Task: estimate the r2SCAN-L result for a neutral Cr vacancy in inverse trirutile Cr2WO6 in P42/mnm (36-atom cell) (remark: not the ground state).
Answer: computed largest Eg near the Fermi energy 0.281 eV and computed energy gap between occupied and unoccupied states 0.000 eV

Task: estimate the SevenNet-l3i5 (machine-learned potential) result for VHf2N3 in #164 (remark: without LO-TO splitting).
Answer: ω_max(Γ) 530 cm^-1

Task: estimate the rMS-RPBEl result for a (110) film of InNiY2 (with a thickness of about 7 Å, orientation given in the ordered crystal's own axes).
Answer: work function φ 3.24 eV

Task: estimate the LDA result for BiKTe2 in #166 (remark: doubtful: it includes the strain energy of another functional's geometry).
Answer: ΔHf -0.60 eV per atom

Task: estimate the SevenNet-0 (machine-learned potential) result for Ga5CrTi6 in #71 (remark: without LO-TO splitting).
Answer: ω_max(Γ) 229 cm^-1

Q: What does r2SCAN give for the (11-20) surface of Zn5S2SeTe2 in R3m (6.0 Å film)?
A: The electron affinity χ is 3.29 eV.

Task: estimate the HISS result for a MgCa2PAs(100) slab in #36 (8.4 Å slab).
Answer: IP 4.19 eV

Task: estimate the LDA result for Ga_Co (6-fold site) in Co7Ti4Ge6 in #229 (on 1 of 14 sublattice sites) (remark: doubtful: it includes the strain energy of another functional's geometry).
Answer: ΔE_sub 3.28 eV